* adsorbate-free Cu(111), surface Cu atom (bonded to H and 9 Cu; level with the adsorbate-free surface's top heavy atom; one of 3 alike) beside reacted GeH4 (split into GeH3 (on Cu) and H (on Cu)), at a coverage of 1.14/nm²: r2SCAN+rVV10 (remark: other products may be lower) r(Cu-H) 1.73 angstrom, d_min(Cu–Cu) 2.50 angstrom, largest bond length d(Cu–Cu) 2.56 angstrom